Simulation summary

PBEsol gives Si: silicon with 1 C, 1 N and 2 H added, and 1 Si removed, in charge state −1, structure 9ec770 a net change in energy since the start of -1.08 eV.